First-principles data

DFT-r2SCAN run on ReMo₃ in P4/mmm finished: DOS within ~0.2 eV of EF = 0.798 states/eV per atom, mean Fermi velocity ⟨vF⟩ = 5.547 10⁵ m/s
DFT-PBEsol run on GaNb₃ in Pm3̄m, same cell size and shape as Nb₃Si finished: average nearest-neighbor distance = 2.846 Å, ⟨dNN⟩ (Ga site, 12-fold coordination) = 2.846 Å
vdW-DF-cx run on HfNbSTe₃ in P3m1 finished: cell volume per atom = 26.1 Å3/atom
DFT-PBE run on TiCa₂SiO₆ in Fm3̄m, biaxially strained by +3% in the (001) plane finished: calculated lowest direct band-gap energy E_dir = 2.243 eV
DFT-PBE run on VTaO₅ in Pmn2₁ finished: a = 3.756 Å, unit-cell edge length b = 3.981 Å, c-axis length = 12.48 Å, ρ = 5.551 g/cm^3, average nearest-neighbor distance = 1.788 Å, minimum first-shell distance around Ta = 1.831 Å
DFT-PBE run on In₂PSb in P3m1, same cell size and shape as In₂PAs finished: wavenumber of the lowest-lying optical phonon at the Brillouin zone centre (negative if imaginary) = 11.68 cm⁻¹
DFT-PBEsol run on Zn₂GeSiN₄ in P2₁, biaxially strained by +3% in the (001) plane finished: electron effective mass m* = 0.24 m0
DFT-PBE run on Ni₂PtTeO₆ in R3 (remark: doubtful) finished: harmonic mean of the directional hole effective masses = 2.303 m0
HSE06@PBE run on AlBN₂, two-dimensional crystal finished: E_vac − E_VBM = 6.28 eV
DFT-r2SCAN run on Al4NSb3 in Cmmm finished: cell volume per atom = 20.4 Å3/atom
rev-vdW-DF2 run on Ge₂SbAuTe₅ in P3m1 finished: DOS within ~0.2 eV of EF = 0.611 states/eV per atom
rVV10 run on SnAsBr in P3m1 (remark: doubtful: the cell is unstable against strain in DFT) finished: elastic constant C11 = 5.15 GPa, elastic constant C12 = 82.61 GPa, elastic constant C13 = 21.84 GPa, elastic constant C33 = 33.81 GPa, elastic constant C44 = -43.46 GPa
DFT (LDA) run on CdZn2O3 in P3m1 finished: ρ = 6.343 g/cm^3, average nearest-neighbor distance = 1.971 Å, a = 3.265 Å, c-axis length = 8.256 Å, ⟨dNN⟩ (Cd site, 4-fold coordination) = 2.144 Å
DFT-PBEsol run on Pt₂SrAs₂ in P4/nmm, -2.4% biaxial strain in (100), no Poisson relaxation finished: DOS within ~0.2 eV of EF = 0.546 states/eV per atom, average of the two in-plane principal stresses (tension taken as positive) = -7.296 GPa
rev-vdW-DF2 run on SnNbS₂Se₂ in P3m1 finished: E_f = -0.66 eV/atom
SevenNet-0 (machine-learned potential) run on Ba2OTe in R-3m (remark: without LO-TO splitting) finished: maximum zone-center phonon frequency (no LO-TO splitting) = 203 cm⁻¹